Simulation summary

Mn at the Σ5 symmetric tilt grain boundary on the (210) plane with [001] tilt axis in fcc Cu, solute swapped for a Cu atom 1.7 Å from the plane of the boundary, one per 0.86 nm² of boundary area | r²SCAN (remark: this method missed its lab check) | E_seg vs. substitutional solute in bulk Cu (E_seg < 0: segregation favored): -0.21 eV